{"compound": "mercury tetraborate (HgB₄O₇)", "space_group": "Pmn2₁, #31", "system": "(111) facet", "method": "r2SCAN meta-GGA", "remark": "may be polar", "surface energy γ [J/m2]": 1.04}
{"compound": "Rb₂AgIn₇", "space_group": "P4mm, #99", "system": "(102) facet", "method": "r2SCAN meta-GGA", "surface energy γ [J/m2]": 0.48}
{"compound": "TiSn₉O₂₀", "space_group": "C2/m, #12", "system": "(101̄) facet", "method": "r2SCAN meta-GGA", "surface energy γ [J/m2]": 1.20}
{"compound": "Bi31FeO32Se16", "space_group": "P4mm", "system": "(001) surface", "method": "r2SCAN meta-GGA", "remark": "may be polar", "surface energy γ [J/m2]": 0.64}